Computed values

## a 5-atom Nb cluster on Ir(111), lowest form found, unreacted with the surface
RPBE results
remark: the same calculation in r2SCAN+rVV10 missed its lab check
E_b = [n E_adatom/slab − E_cluster/slab − (n − 1) E_slab]/n: -0.33 eV
detachment energy of one atom to an isolated adatom: -0.25 eV
E/atom above the bulk metal: 0.14 eV
average energy per atom needed to remove all atoms of the cluster from the surface to vacuum as free atoms: 6.25 eV
energy cost of dividing into two surface-bound clusters with 3 and 2 atoms: -0.16 eV

## a 3-atom Ag cluster on bare rutile TiO2(110), lowest form found, unreacted with the surface
PBEsol results
remark: the same calculation in r2SCAN+rVV10 missed its lab check; depends on the slab's thickness
E_b = [n E_adatom/slab − E_cluster/slab − (n − 1) E_slab]/n: 0.95 eV
detachment energy of one atom to an isolated adatom: 1.36 eV
E/atom above the bulk metal: 1.20 eV
average energy per atom needed to remove all atoms of the cluster from the surface to vacuum as free atoms: 1.89 eV

## Nb_2/β-Si₃N₄(101̄0), NH₂ density 4.5 nm⁻², NH density 4.5 nm⁻², most favorable adsorption geometry found, cluster unreacted with the surface
rev-vdW-DF2 results
remark: the same calculation in r2SCAN+rVV10 missed its lab check; may include a change of the surface itself; rests on an intact structure that is metastable against reacting with the surface
E_b = [n E_adatom/slab − E_cluster/slab − (n − 1) E_slab]/n: 1.82 eV
detachment energy of one atom to an isolated adatom: 3.64 eV
E/atom above the bulk metal: 3.70 eV

## Sb ad-cluster of 6 atoms on Rh(111), most favorable adsorption geometry found, cluster unreacted with the surface
r2SCAN+rVV10 results
remark: this method missed its lab check; a larger cell may hold a lower, longer shape; the program warned about an electronic state; the slab's magnetism may be an artefact
E_b = [n E_adatom/slab − E_cluster/slab − (n − 1) E_slab]/n: -0.13 eV
detachment energy of one atom to an isolated adatom: -0.48 eV
average energy per atom needed to remove all atoms of the cluster from the surface to vacuum as free atoms: 4.64 eV
energy cost of dividing into two surface-bound clusters with 4 and 2 atoms: -0.60 eV
energy cost of dividing into two surface-bound clusters with 3 and 3 atoms: -0.69 eV

## a 3-atom Ta cluster on bare C54-TiSi2(001), lowest form found, including any reaction with the surface
r2SCAN+rVV10 results
remark: this method missed its lab check; may include a change of the surface itself; it reacts with the surface, and a lower structure may well be missing; the thin slab distorts; the surface is metastable, as it has a lower form
E_b = [n E_adatom/slab − E_cluster/slab − (n − 1) E_slab]/n: -1.01 eV
E/atom above the bulk metal: -0.07 eV
average energy per atom needed to remove all atoms of the cluster from the surface to vacuum as free atoms: 8.37 eV

## Al_6 on bare Ge(100)-p(2×2) with tilted (buckled) dimers, most favorable adsorption geometry found, cluster unreacted with the surface
r2SCAN+rVV10 results
remark: this method missed its lab check; may include a change of the surface itself; the intact adatom is only metastable; a larger cell may hold a lower, longer shape; the flat form isn't level
E_b = [n E_adatom/slab − E_cluster/slab − (n − 1) E_slab]/n: 0.47 eV

## cluster of 2 Mg atoms on Mo(110) precovered with 0.5 ML of O at threefold sites in a (2×1) pattern, most stable structure found, including reactions with the surface
RPBE results
remark: the same calculation in r2SCAN+rVV10 missed its lab check; it reacts with the surface, and a lower structure may well be missing
E_b = [n E_adatom/slab − E_cluster/slab − (n − 1) E_slab]/n: 0.16 eV
E/atom above the bulk metal: -0.23 eV
average energy per atom needed to remove all atoms of the cluster from the surface to vacuum as free atoms: 1.57 eV

## a 2-atom Sb cluster on bare Si(100), with buckled dimers (p(2×2)), lowest form found, unreacted with the surface
rev-vdW-DF2 results
remark: the same calculation in r2SCAN+rVV10 missed its lab check; the intact adatom is only metastable
E_b = [n E_adatom/slab − E_cluster/slab − (n − 1) E_slab]/n: 0.76 eV
detachment energy of one atom to an isolated adatom: 1.51 eV

## a 5-atom Sn cluster on bare TiC(100), lowest form found, unreacted with the surface
PBEsol results
remark: the same calculation in r2SCAN+rVV10 missed its lab check; a larger cell may hold a lower, longer shape
E_b = [n E_adatom/slab − E_cluster/slab − (n − 1) E_slab]/n: 0.94 eV
detachment energy of one atom to an isolated adatom: 0.84 eV
energy cost of dividing into two surface-bound clusters with 3 and 2 atoms: 0.98 eV

## 3-atom Sb cluster on the bare MgO(100) surface, most favorable adsorption geometry found, cluster unreacted with the surface
r2SCAN+rVV10 results
remark: this method missed its lab check; the flat form isn't level
E_b = [n E_adatom/slab − E_cluster/slab − (n − 1) E_slab]/n: 1.46 eV
detachment energy of one atom to an isolated adatom: 2.18 eV
average energy per atom needed to remove all atoms of the cluster from the surface to vacuum as free atoms: 2.14 eV

## a 4-atom In cluster on monolayer 1T-SnS2, lowest form found, unreacted with the surface
HSE06+D3(BJ)//r2SCAN+rVV10 results
remark: the same calculation in r2SCAN+rVV10 missed its lab check; the program warned about an electronic state
E_b = [n E_adatom/slab − E_cluster/slab − (n − 1) E_slab]/n: -0.09 eV
average energy per atom needed to remove all atoms of the cluster from the surface to vacuum as free atoms: 2.25 eV
energy cost of dividing into two surface-bound clusters with 2 and 2 atoms: 0.12 eV

## Nb_4/W₂N(001), tetragonal β-Mo₂N prototype, unterminated, most favorable adsorption geometry found, cluster unreacted with the surface
PBEsol results
remark: the same calculation in r2SCAN+rVV10 missed its lab check; rests on an intact structure that is metastable against reacting with the surface; the surface is metastable, as it has a lower form
E_b = [n E_adatom/slab − E_cluster/slab − (n − 1) E_slab]/n: 0.70 eV
detachment energy of one atom to an isolated adatom: 1.39 eV
E/atom above the bulk metal: 0.60 eV
energy cost of dividing into two surface-bound clusters with 2 and 2 atoms: 1.79 eV